At the DFT (r2SCAN) level, copper on the zinc site at the undissociated screw dislocation in ZnSe [No. 216] (Burgers vector 1/2⟨110⟩, line along ⟨110⟩, lowest core structure found, one defect per 16.0 Å of line) shows a shortest interatomic distance to Cu at the core in charge state -1 of 2.31 Å, a net atomic charge of Cu at the dislocation core from Löwdin population analysis, charge state -1 of 0.59 e, a distance r from the core center, most stable site, charge state -1 of 1.4 Å and a ΔV/V (Voronoi) of its most favorable site in the clean core (q = -1) of 11.8 %.